Computed values

Within PET-OMAD-S (machine-learned potential), BaHf$_2$O$_6$Sr [#25] (uniaxially strained by +2.4% along [001]) is found to have a strain energy of 5.265 meV per atom and a stress along the uniaxial loading direction (positive for tension) of 4.964 GPa.

Within SevenNet-0 (machine-learned potential), L10 GaTi (+2.4% biaxial (001) strain at constant perpendicular cell length) is found to have a strain energy of 12.25 meV per atom and an average in-plane stress (σ$_{xx}$ + σ$_{yy}$)/2 (tensile > 0) of 4.820 GPa.

Within PET-OMat-S (machine-learned potential), Mn2ZnAl [P4/mmm] (+2.25% shear strain between [110] and [001]) is found to have a strain energy of 2.204 meV per atom and a shear component of the stress tensor of 2.384 GPa.

Within DFT (PBE), AsInNi$_6$ [#123] (ε$_{biax}$ = -1.2% in the (100) plane) is found to have a strain energy of 2.285 meV per atom and an average in-plane stress (σ$_{xx}$ + σ$_{yy}$)/2 (tensile > 0) of -2.494 GPa.

Nb$_3$Se$_6$V [#182] (uniaxially strained by +1.5% along [1$\bar{1}$00]) was studied in PET-OMat-S (machine-learned potential), where its strain energy equals 1.774 meV per atom and its stress along the uniaxial loading direction (positive for tension) equals 1.867 GPa.

GaInP$_2$ [#156] (ε$_{biax}$ = -3% in the (0001) plane) was studied in MACE-MPA-0+D3(BJ) (machine-learned potential), where its strain energy equals 20.49 meV per atom and its average in-plane stress (σ$_{xx}$ + σ$_{yy}$)/2 (tensile > 0) equals -4.901 GPa.

Within PET-OMat-S (machine-learned potential), PdNi3SiGe3 [Pm] (+2.25% shear strain between [001] and [010]) is found to have a strain energy of 1.473 meV per atom and a shear component of the stress tensor of 1.486 GPa.

Within DFT (r2SCAN), Ge$_2$N$_8$SiSn$_3$ [#6] (ε$_{biax}$ = +2% in the (001) plane) is found to have a strain energy of 8.158 meV per atom and an average in-plane stress (σ$_{xx}$ + σ$_{yy}$)/2 (tensile > 0) of 4.790 GPa.

Cd$_2$S$_3$SeZn$_2$ [#160] (uniaxially strained by +3% along [0001]) was studied in SevenNet-0+D3(BJ) (machine-learned potential), where its strain energy equals 5.226 meV per atom and its stress along the uniaxial loading direction (positive for tension) equals 2.494 GPa.

AlBN$_2$ [#156] (ε$_{biax}$ = -4.5% in the (0001) plane) was studied in DFT (PBE), where its strain energy equals 64.43 meV per atom and its average in-plane stress (σ$_{xx}$ + σ$_{yy}$)/2 (tensile > 0) equals -29.37 GPa.

GePt$_2$Ru$_2$Si$_3$ [#6] (ε$_{biax}$ = +3% in the (001) plane) was studied in DFT (PBE), where its strain energy equals 22.60 meV per atom and its average in-plane stress (σ$_{xx}$ + σ$_{yy}$)/2 (tensile > 0) equals 7.867 GPa.

zincochromite (Cr$_2$O$_4$Zn) (ε$_{biax}$ = +2.4% in the (001) plane) was studied in LDA+U (remark: not the ground state; doubtful: it includes the strain energy of another functional's geometry), where its strain energy equals 11.41 meV per atom.

Within DFT (PBEsol), T1-phase NaNbO$_3$ (ε$_{biax}$ = -1.5% in the (001) plane) is found to have a strain energy of 5.006 meV per atom and an average in-plane stress (σ$_{xx}$ + σ$_{yy}$)/2 (tensile > 0) of -4.253 GPa.

Within SevenNet-l3i5+D3(BJ) (machine-learned potential), AlInO$_3$ [#155] (ε$_{biax}$ = +1% in the (10$\bar{1}$0) plane) is found to have a strain energy of 1.992 meV per atom and an average in-plane stress (σ$_{xx}$ + σ$_{yy}$)/2 (tensile > 0) of 2.986 GPa.

Within rev-vdW-DF2, S$_3$TeW$_2$ [#44] (uniaxially strained by -0.5% along [100]) is found to have a strain energy of 0.324 meV per atom and a stress along the uniaxial loading direction (positive for tension) of -1.012 GPa.

Within DFT (PBEsol), orthorhombic Ag$_3$Sn (ε$_{biax}$ = +3% in the (010) plane) (remark: doubtful) is found to have a strain energy of 14.61 meV per atom.

Al$_2$AsP [#160] (ε$_{biax}$ = +1% in the (0001) plane) was studied in GFN1-xTB (tight binding), where its strain energy equals 1.894 meV per atom and its average in-plane stress (σ$_{xx}$ + σ$_{yy}$)/2 (tensile > 0) equals 1.393 GPa.

Within Stillinger-Weber (force field), a two-dimensional structure of S$_2$W (uniaxial strain ε$_{yy}$ = +1.6%, y in-plane and ⊥ shortest lattice vector) is found to have a strain energy of 2.744 meV per atom and a σ$_{2D}$ (uniaxial, tensile positive) of 1.926 N/m.

F$_5$Li$_2$Na$_3$ [#166] (uniaxially strained by +4.5% along [0001]) was studied in DFT (PBEsol), where its strain energy equals 5.865 meV per atom and its stress along the uniaxial loading direction (positive for tension) equals 4.423 GPa.

Within rigid-ion Morse (force field), BaO$_6$SrZr$_2$ [#25] (uniaxially strained by +3% along [001]) (remark: doubtful) is found to have a strain energy of 12.94 meV per atom and a stress along the uniaxial loading direction (positive for tension) of 8.961 GPa.

Within DFT-LDA, Ca$_3$CdCl$_{12}$Rb$_4$ [#229] (uniaxially strained by -0.75% along [001]) is found to have a strain energy of 0.450 meV per atom and a stress along the uniaxial loading direction (positive for tension) of -0.552 GPa.

Within EAM (force field), Mo$_2$W$_5$ [#69] (ε$_{biax}$ = +3% in the (001) plane) is found to have a strain energy of 42.69 meV per atom and an average in-plane stress (σ$_{xx}$ + σ$_{yy}$)/2 (tensile > 0) of 13.56 GPa.

In3SbP2 [I-4m2] (-0.5% biaxial strain in the (110) plane) was studied in PET-OMat-S (machine-learned potential), where its strain energy equals 0.367 meV per atom and its average in-plane stress (σ$_{xx}$ + σ$_{yy}$)/2 (tensile > 0) equals -0.368 GPa.

Within DFT (PBEsol), As$_2$Ga$_4$InSb$_3$ [#119] (ε$_{biax}$ = +0.8% in the (001) plane) is found to have a strain energy of 0.821 meV per atom and an average in-plane stress (σ$_{xx}$ + σ$_{yy}$)/2 (tensile > 0) of 0.652 GPa.